DFT results

| Compound | Symmetry | System | Theory | Remark | Result |
|---|---|---|---|---|---|
| ordered SrGa₁.₅Al₂.₅ | P4̄m2, No. 115 | - | r2SCAN+rVV10 | - | average volume per atom 21.3 Å³/atom |
| TaTiSi2 | Pmn21 | - | r²SCAN | - | calculated electronic band gap 0.00 eV |
| spinel CdAl₂O₄ | - | +4.5% shear deformation between [110] and [001] | PBEsol | - | calculated lowest direct bandgap 2.535 eV |
| VAu | P4/mmm, No. 123 | - | MACE-MPA-0 (machine-learned potential) | without LO-TO splitting | top zone-centre optical mode 190 cm⁻¹ |